DFT results

formula & space group & method & lowest optical phonon frequency at Γ (imaginary shown as negative) [cm^-1] \\
\hline
Cs4ZnP2 & R-3m & GGA-PBEsol & 32.74 \\